Crystal, Space group, Case, Theory, Remark, Axial ⁹¹Zr hyperfine coupling b (A∥ = a + 2b) [MHz]
monoclinic ZrO2, P21/c, "La on Zr's site next to a vacancy of O, charge -2, spin 1/2, on the O site with 3 Zr at a mean 2.09 Å, about C1 symmetry, nucleus: Zr with 7 O at 2.06 to 2.26 Å, 3.55 Å from the atom with the most spin", r²SCAN on HSE06 geometries, "hardly checked against measurements for such a metal; the orbital term is left out, and may be large; the isotropic part lacks core polarization; in a test radical the isotropic part was over 25% off the all-electron value", -0.64